First-principles data

InZrCN [#123] | DFT-LDA | density of states N(E) averaged over approximately E_F ± 0.2 eV 0.215 states/eV per atom | avg. Fermi velocity v_F 7.409 10⁵ m/s
TaVC2 (11-20) surface [#166], 9.2 Å thick layer | BLYP | density of states N(E) averaged over approximately E_F ± 0.2 eV 0.464 states/eV per atom
B1 indium nitride (001) surface, 4.7 Å thick layer | DFT-LDA | density of states N(E) averaged over approximately E_F ± 0.2 eV 0.106 states/eV per atom
ZrTaCN (11-20) surface [#156], 9.4 Å thick layer | DFT (PBE) | density of states N(E) averaged over approximately E_F ± 0.2 eV 0.431 states/eV per atom
NiCu2, (010) film, about 11 Å thick | DFT (PBEsol) | density of states N(E) averaged over approximately E_F ± 0.2 eV 0.782 states/eV per atom
MoFe2B4, thin (001)-oriented layer, around 12 Å in thickness | r2SCAN meta-GGA | density of states N(E) averaged over approximately E_F ± 0.2 eV 0.355 states/eV per atom | spin polarization near the Fermi level -40.43 % | maximum local spin moment 1.981 Bohr magnetons
RhSn (001) surface [#198], 5.1 Å thick layer | DFT-LDA | density of states N(E) averaged over approximately E_F ± 0.2 eV 0.562 states/eV per atom
PtCuAl (010) surface [#46], 9.8 Å thick layer | DFT (PBE) | density of states N(E) averaged over approximately E_F ± 0.2 eV 0.297 states/eV per atom
InGaNSb [R3m], (11-20) surface, 9.7 Å film | DFT (PBEsol) | density of states N(E) averaged over approximately E_F ± 0.2 eV 0.124 states/eV per atom
NaHg2 (10-10) surface [#191], 9.0 Å thick layer | PW91 | density of states N(E) averaged over approximately E_F ± 0.2 eV 0.354 states/eV per atom
ZrWC2, thin (11-20)-oriented layer, about 9 Å thick, orientation given in the ordered crystal's axes, with tantalum in place of the outermost tungsten | DFT (PBE) | density of states N(E) averaged over approximately E_F ± 0.2 eV 0.494 states/eV per atom
VIr3 (111) surface [#221], 8.8 Å thick layer | DFT (PBEsol) | density of states N(E) averaged over approximately E_F ± 0.2 eV 0.962 states/eV per atom
TiB [Pnma], (001) surface, 9.1 Å film | SCAN | density of states N(E) averaged over approximately E_F ± 0.2 eV 0.626 states/eV per atom
Y3Au2, thin (100)-oriented layer, thickness ~8 Å, Cu replacing the outermost Au atoms | DFT (PBEsol) | density of states N(E) averaged over approximately E_F ± 0.2 eV 1.278 states/eV per atom
tetrataenite (FeNi), (110) facet, 3.5 Å thick layer | DFT (PBEsol) | density of states N(E) averaged over approximately E_F ± 0.2 eV 0.993 states/eV per atom | spin polarization near the Fermi level -65.86 % | maximum local spin moment 2.872 Bohr magnetons
Ga2GeTe (11-20) surface [#160], 6.2 Å thick layer | DFT-LDA (remark: doubtful) | density of states N(E) averaged over approximately E_F ± 0.2 eV 0.150 states/eV per atom
ZrMoN2 [#187] | DFT-LDA | density of states N(E) averaged over approximately E_F ± 0.2 eV 0.545 states/eV per atom | avg. Fermi velocity v_F 2.599 10⁵ m/s
PtNiSi2 (010) surface [#31], 5.4 Å thick layer | r2SCAN meta-GGA | density of states N(E) averaged over approximately E_F ± 0.2 eV 0.594 states/eV per atom
silver (Ag) [#166], (11-20) facet, 4.3 Å thick layer | DFT (PBEsol) | density of states N(E) averaged over approximately E_F ± 0.2 eV 0.314 states/eV per atom
B1 zirconium carbide (001) surface, 11.8 Å thick layer | DFT (PBE) | density of states N(E) averaged over approximately E_F ± 0.2 eV 0.166 states/eV per atom
Ag2CuAl2, thin (001)-oriented layer, ~9 Å thick ({110} of the parent tetragonal lattice), outermost Ag replaced by Au | DFT (PBE) | density of states N(E) averaged over approximately E_F ± 0.2 eV 0.324 states/eV per atom
La2MnGa6, (111) film, about 10 Å thick (on the ordered crystal's own axes), with Al for the outermost Ga | DFT (PBE) | density of states N(E) averaged over approximately E_F ± 0.2 eV 0.570 states/eV per atom | spin polarization near the Fermi level 1.54 % | maximum local spin moment 2.786 Bohr magnetons
Ni2GeSi (010) surface [#11], 6.7 Å thick layer | DFT (PBEsol) | density of states N(E) averaged over approximately E_F ± 0.2 eV 0.426 states/eV per atom
MoSi2-type AlAu2 (001) surface, 8.8 Å thick layer | r2SCAN meta-GGA (remark: doubtful) | density of states N(E) averaged over approximately E_F ± 0.2 eV 0.309 states/eV per atom